Computed values

## Mo2GaC MAX phase
v2-sregTM results
electronic density of states near the Fermi level (within about 0.2 eV): 0.570 states/eV per atom

## Hf4N3 (#166), +3% (0001) biaxial strain
r2SCAN results
V/N: 14 Å³/atom